Simulation summary

formula, symmetry, case, theory, remark, result
ZnGa3ON3, "P1, #1", "oxygen monovacancy, 1a site at (0.48, 0.48, 0.7)", DD-RSH-CAM, further charges may be stable, transition level above valence band (+2/+1) 1.43 eV; transition level below conduction band (+2/+1) 1.78 eV; transition level above valence band (+1/0) 1.44 eV; transition level below conduction band (+1/0) 1.76 eV
BaV3O8 (barium vanadium oxide), "P-1, #2", "(102) slab, terminated by half a layer of O, with O beneath, from the bulk band edges", r2SCAN+U, -, ionization potential 6.7 eV